compound  system  method  remark  principal ¹⁸³W hyperfine coupling constant (smallest in magnitude) [MHz]  ¹⁸³W A-tensor principal component with the second-largest absolute value [MHz]  tungsten-183 hyperfine interaction tensor eigenvalue of greatest magnitude [MHz]
m-HfO2  W_{Hf}-Y_{Hf} pair, charge 0, spin 1/2, about C1 symmetry, nucleus: W with 7 O at 1.92 to 2.22 Å, part of the defect and with the most spin  HSE  transition-metal guests' couplings missed their lab check; much of the isotropic part may be the PAW potential's error; the PAW potential made test molecules' isotropic parts too large; the orbital term is left out, and may be large; the isotropic part lacks core polarization; in a test radical the isotropic part was over 25% off the all-electron value  -101  -203  -222